DFT results

crystal, method, result
"S for Ge in the film (site 3, with 1 Ti and 4 Ge as neighbours) at a contact of amorphous Ti0.50Ge0.50 on Ge, sample 4", "PET-MAD (a learned potential, unrelaxed)", segregation energy ΔE_seg vs. bulk -1.28 eV
Ru (10-14) GB structure 2 with S_i at site 2, PET-MAD (a learned potential), GB segregation energy E_seg per defect -1.78 eV; GB energy 0.566 J/m²; excess volume per unit grain boundary area 0.533 Å
Ru (10-15) grain boundary (structure 2), "LDA (CP2K, on a learned potential's structure)", grain boundary specific resistivity 0.6421 fΩ m²
12-fold supercell of a Σ = 3 (111) boundary in copper (form II) with oxygen occupying interstice 1, "LDA (CP2K, unrelaxed, minimal basis)", grain boundary specific resistivity 0.2296 fΩ m²